Calculated properties

Task: estimate the r2SCAN result for a freestanding sheet of monoclinic Mo4NbSSe9 (Cm) (1L).
Answer: near-Fermi-level density of states (DOS, window half-width ≈ 0.2 eV) 0.421 states/eV per atom